We ran LDA on r2SCAN geometries on the intrinsic-type stacking fault on the (111) plane of CdTe (F-43m) (stretched by 3% perpendicular to the plane, with the work term for that constant stress included) (remark: not checked against measurements) and found that its fault energy is 11.3 mJ/m².
We ran r2SCAN+rVV10 on antipolar orthorhombic (Pbca) Hf0.5Zr0.5O2 with In on 3.12% of the cation sites and Ta on 3.12% of the cation sites (stress-free, one quasi-random Hf15Zr15InTaO64 cell) and found that its mean Bader charge of In is 2.04 e, its mean Bader charge of Hf is 2.73 e, its mean Bader charge of Zr is 2.69 e, its mean Bader charge of Ta is 3.04 e and its mean Bader charge of O is -1.35 e.
When the reaction SiHF* → SiH* + F* on Si-terminated Mo3Si(110) is calculated with rev-vdW-DF2 (remark: this method missed its lab check), the activation barrier from the adsorbed reactant is 0.69 eV.
When an In atom (bonded to 5 O; 3.67 Å from the defect) at an O vacancy holding two H (charge +2; as one H on metal and a hydroxyl; the missing O was bonded to 2 In, 1 Ga and 1 Zn; nearest metals In at 2.1 Å, Zn at 2.2 Å, In at 2.2 Å, Ga at 2.4 Å and Ga at 3.7 Å) in amorphous In-Ga-Zn-O (In:Ga:Zn = 10:1:1) is calculated with LAK on r2SCAN geometries (remark: such values missed their lab check, which had only other elements; a learned potential made the glass; the sign means little, as η is near 1), the quadrupole coupling C_Q of ¹¹⁵In is 162 MHz.
When MoCl5 adsorbed on a full inhibitor layer of methanethiol (bound by MeSH → CH3S* + ½ H2; 8.1 per nm²), less one molecule per cell, on bare W(110) slab (1.48 nm² supercell, gas pressure 10 Pa) is calculated with transition-state theory on optB88-vdW//r2SCAN+rVV10 (remark: not checked against measurements; each molecule is taken to wait as the bound ion; the adsorbed precursor is ionized, so this holds only at about one per cell; the reference layer relaxed to a lower form; with estimated vibrations), the log10 of the equilibrium fractional coverage by the intact molecule, ignoring reactions (400 °C) is 0.0.
When the Fe-vacancy pair (Fe<sub>Ga</sub>–V<sub>N</sub>) in GaN (charge +3, spin 5/2, about C3v symmetry, nucleus: Ga with 4 N at 1.94 to 1.96 Å, 4.11 Å from the atom with the most spin, mean of 3 alike) is calculated with hybrid DFT (HSE06), the quadrupole coupling eQVzz/h of ⁶⁹Ga is 3.21 MHz, the field-gradient asymmetry η is 0.85 and the net spin on the atom (in its Voronoi cell) is 0.000 electrons.
When the reaction O-H* + MoOF4 → O-MoOF3* + HF at a full inhibitor layer of aniline (bound by aniline + OH* → C6H6N* + H2O; 4.5 per nm²) on amorphous Al2O3 with 7.2 OH per nm² (1.11 nm² cell, gas at 10 Pa) is calculated with transition-state theory on HSE06-D3(BJ)//r2SCAN+rVV10 (remark: not checked against measurements; from a constrained structure, not a true saddle; includes a rearrangement of the surface; its electronic state is in doubt; one patch of a glass that a learned potential made; other bonds change too; the slab has a lower form; the true top may be higher; with estimated vibrations), the log10 of the net rate per site in s⁻¹, ignoring competing reactions (250 °C) is -16.5, the log10 of the net rate per site in s⁻¹, ignoring competing reactions (400 °C) is -13.0 and the log10 of the net rate per site in s⁻¹, ignoring competing reactions (550 °C) is -10.8.
We ran r2SCAN on r2SCAN+rVV10 geometries on Y substituting for Hf paired with an O vacancy at the 180° domain wall on (100) in polar orthorhombic (Pca2₁) Hf<sub>0.5</sub>Zr<sub>0.5</sub>O<sub>2</sub> (tetragonal pattern of opposite sign on the two sides, aligned polar layers, cation types alternating layer by layer along c, two-site defect carrying charge +1 at (0, 0, 0) and (-0.25, -0.25, 0.25) in the high-symmetry nonpolar cell, 3-coordinate O position, 1 defect per 51 Å² of DW) (remark: not checked against measurements; uncorrected for its images' field, which can attract the wall) and found that its size of its energy difference between the two domains is 0.008 eV.